First-principles data

Formula; Symmetry; Method; Remark; Energy relative to the composition-weighted average of Ga2AlN2P and Ga2AlN2Sb in their Cm forms [meV per atom]
Ga4Al2N4SbP; #8; r2SCAN; doubtful: it includes the strain energy of another functional's geometry; 34.30